Calculated properties

According to PBEsol on HSE06 geometries, a defect pair of S substituting for N and Ti substituting for Al in AlN (charge 0, spin 1, about C3v symmetry, nucleus: Al with 3 N at 1.85 to 1.87 Å and 1 S at 2.20 Å, 3.76 Å from the atom with the most spin, mean of 3 alike) (remark: the isotropic part lacks core polarization) has an isotropic ²⁷Al hyperfine coupling a of 14.1 MHz and an axial ²⁷Al hyperfine coupling b (A∥ = a + 2b) of 1.20 MHz.
According to DD-PBE0 on HSE06 geometries, Mo substituting for Al in α-Al2O3 (charge 0, spin 3/2, about C3 symmetry, nucleus: Al with 6 O at 1.84 to 1.97 Å, 2.84 Å from the atom with the most spin, mean of 3 alike) (remark: the isotropic part lacks core polarization) has an isotropic ²⁷Al hyperfine coupling a of 2.69 MHz and an axial ²⁷Al hyperfine coupling b (A∥ = a + 2b) of 0.71 MHz.